DFT results

Task: estimate the PBE result for trigonal Dy2CI2 (P-3m1).
Answer: formation energy -0.98 eV/atom

Task: estimate the r2SCAN result for monoclinic LiMn2Sn2S8 (C2).
Answer: formation energy -0.74 eV/atom

Q: What does r2SCAN give for monoclinic CrFeP2 (P21/m)?
A: The formation energy is -0.44 eV/atom.

Task: estimate the r2SCAN+rVV10 result for cubic Rb2TaBr6 (Fm-3m).
Answer: formation energy -1.51 eV/atom